DFT results

When Ni5Fe (space group Cmmm) is calculated with DFT-r2SCAN, the electronic DOS in a window of about ±0.2 eV centered on the Fermi energy is 0.691 states/eV per atom, the DOS spin polarization near EF is -58.96 % and the largest local magnetic moment (spin contribution) is 3.094 μB.